Simulation summary

1. gas-phase abstraction Ru(acac)2(CO)2 + H → Ru(CH3C(O)CHC(CH2)O)(acac)(CO)2 + H2, acac: acetylacetonate: r2SCAN-D4//ωB97X-D3(BJ) (remark: the same calculation in ωB97M-V missed its lab check on activation energies) doublet TS enthalpy relative to isolated reactants (T = 298 K) -2.3 kJ mol⁻¹
2. gas-phase reaction Mo(MeCp)(CO)2(NO) + Si(OH)(NH2)3 → Mo(OSi(NH2)3)(CO)2(NO) + MeCpH, second reactant: a molecular model of a silanol on nitride; surface modeled: silicon nitride; MeCpH: 1-methylcyclopentadiene: PBE0-D3(BJ)//ωB97X-D3(BJ) (remark: not checked against measurements; the saddle lies below the separated products; another of the model's groups binds in the highest saddle, which may lie too low; part of the path wasn't followed, so the barrier may be higher) H(TS) − H(separated reactants) at 298 K on the singlet (S = 0) surface 52.6 kJ mol⁻¹
3. the gas-phase reaction MoO2Br2 + Si(OH)(OSiH3)3 → MoO2(OH)Br + SiBr(OSiH3)3, second reactant: a molecular model of a lone silanol; surface modeled: silica: PW6B95-D3(BJ)//ωB97X-D3(BJ) (remark: not checked against measurements) H(TS) − H(separated reactants) at 298 K on the singlet (S = 0) surface 73.0 kJ mol⁻¹
4. gas-phase reaction cyclo[C(CH3)(SiH3)CHCHCHCH] → cyclo[CH(CH3)CHCHCHCH] + SiH2: r2SCAN+rVV10//ωB97M-V (remark: the same calculation in ωB97M-V missed its lab check on main-group barriers; the saddle lies below the separated products) single-step activation enthalpy at 298 K 256.4 kJ mol⁻¹
5. reaction of SiHCl₃ with (CH₃)₂NNH₂ to form SiCl₃NHN(CH₃)₂ and H₂ in the gas phase: r2SCAN-D4//ωB97X-D3(BJ) (remark: the same calculation in ωB97M-V missed its lab check on activation energies) H(TS) − H(separated reactants) at 298 K on the singlet (S = 0) surface 130.5 kJ mol⁻¹
6. gas-phase reaction Zr(nBu)Cl3 → ZrHCl3 + C4H8, C4H8: 1-butene: r2SCAN-D4//PBE0-D3(BJ) (remark: not checked against measurements; the saddle lies below the separated products) single-step enthalpy barrier at 298 K 106.1 kJ mol⁻¹
7. gas-phase reaction Ti(NMe2)4 + NH3 → Ti(NH2)(NMe2)3 + HNMe2: r2SCAN-D4//PBE0-D3(BJ) (remark: not checked against measurements; the barrier from the reactants' complex may be much higher) ΔH^‡ at 298 K for one step, referenced to isolated reactants 44.5 kJ mol⁻¹
8. gas-phase reaction Sr(OiPr)2 → Sr(OH)(OiPr) + propene: r2SCAN-D4//PBE0-D3(BJ) (remark: not checked against measurements) single-step enthalpy barrier at 298 K 248.8 kJ mol⁻¹
9. the gas-phase reaction VCp2 + H2O → VCp(OH) + CpH: r2SCAN-D4//PBE0-D3(BJ) (remark: not checked against measurements; the saddle lies below the separated products; the barrier from the reactants' complex may be much higher) ΔH^‡ at 298 K for one step, referenced to isolated reactants 88.0 kJ mol⁻¹
10. the gas-phase reaction Fe(acac)3 + HF → FeF(acac)2 + Hacac, acac: acetylacetonato: ωB97M-V (remark: not checked against measurements; a ground state's spin is unsure; the barrier from the reactants' complex may be much higher) ΔH^‡ at 298 K for one step, referenced to isolated reactants 30.8 kJ mol⁻¹, one-step free-energy barrier at T = 298 K and p = 1 bar, measured from the isolated reactants 81 kJ mol⁻¹, one-step free-energy barrier at T = 500 K and p = 1 bar, measured from the isolated reactants 116 kJ mol⁻¹, one-step free-energy barrier at T = 700 K and p = 1 bar, measured from the isolated reactants 151 kJ mol⁻¹, entropy of activation at 298 K and 1 bar (elementary step, from separated reactants) -168 J/(mol K)
11. the gas-phase silylation AlH(CH3)2 + Si2H6 → Al(SiH3)(CH3)2 + SiH4: r2SCAN-D4//ωB97X-D3(BJ) (remark: not checked against measurements) H(TS) − H(separated reactants) at 298 K on the singlet (S = 0) surface 45.0 kJ mol⁻¹
12. the gas-phase oxidative addition Ru(dmbd)(CO)2 + CH3CH2I → Ru(C2H5)(dmbd)I(CO)2, dmbd: 2,3-dimethylbutadiene: r2SCAN-D4//ωB97X-D3(BJ) (remark: the same calculation in ωB97M-V missed its lab check on activation energies; backside and radical paths weren't searched) H(TS) − H(separated reactants) at 298 K on the singlet (S = 0) surface 39.5 kJ mol⁻¹
13. gas-phase reaction Hf(CH3O)(MeCp)2(CH3) + SiH3NHSiH3 → Hf(N(SiH3)2)(CH3O)(MeCp)2 + CH4, second reactant: a molecular model of an imide bridge; surface modeled: silicon nitride: PW6B95-D3(BJ)//ωB97X-D3(BJ) (remark: not checked against measurements) H(TS) − H(separated reactants) at 298 K on the singlet (S = 0) surface 68.2 kJ mol⁻¹
14. the gas-phase abstraction GeCl4 + H → GeCl3 + HCl: CCSD(T)//ωB97X-D3(BJ) (remark: the same calculation in ωB97M-V missed its lab check on activation energies; its basis overbinds saddles with such heavy atoms, so the barrier is probably too low) doublet TS enthalpy relative to isolated reactants (T = 298 K) 47.2 kJ mol⁻¹
15. gas-phase reaction SiH3(tBu) → SiH4 + Me2C=CH2: PBE0-D3(BJ) (remark: not checked against measurements) single-step enthalpy barrier at 298 K 344.7 kJ mol⁻¹, one-step activation entropy at 298 K and 1 bar 3 J/(mol K)
16. gas-phase reaction GeH3(vinyl) → GeH4 + C2H2: ωB97M-V//PBE0-D3(BJ) (remark: not checked against measurements) single-step enthalpy barrier at 298 K 379.0 kJ mol⁻¹, ΔG^‡ for one step at 298 K, 1 bar 376 kJ mol⁻¹, ΔG^‡ for one step at 500 K, 1 bar 373 kJ mol⁻¹, ΔG^‡ for one step at 700 K, 1 bar 371 kJ mol⁻¹